{"formula": "tetragonal intermetallic SrNiRuSn2", "sg": "P4/nmm, no. 129", "xc": "PET-OMat-S (machine-learned potential)", "remark": "without LO-TO splitting", "highest-frequency Γ mode without LO–TO splitting [1/cm]": 201}
{"formula": "trigonal intermetallic V5Mo4", "sg": "P-3m1, no. 164", "case": "on the lattice of Nb5Mo4", "xc": "HSE06 hybrid DFT", "DOS within ~0.2 eV of EF [states/eV per atom]": 1.005}
{"formula": "Na2NbBr4I2", "sg": "I4/mmm", "xc": "PBEsol+DMFT", "maximum long-time d-shell magnetic moment in the paramagnetic phase [μ_B]": 0.933, "instantaneous d-shell moment (maximum over sites) [μ_B]": 1.700}
{"formula": "tetragonal potassium copper chloride K2CuCl3", "sg": "I4/mmm, no. 139", "xc": "HSE06 hybrid DFT", "density [g/cm^3]": 2.482, "avg. NN distance rNN [Å]": 2.562, "a-axis lattice constant [Å]": 4.454, "c-axis length [Å]": 16.73, "mean distance between the potassium site and the 6 closest atoms [Å]": 3.125}